Calculated properties

According to r2SCAN, a neutral Au vacancy in AuInSb in P3m1 (27-atom cell) has a mean outward shift of the defect site's first shell of neighbours of 0.025 Å and a largest shift of a host atom of 0.582 Å.

According to mBEEF, a 2D slab of I6 Li2 Pd1 in P-31m (1 layer thick) has an electron affinity of 5.42 eV.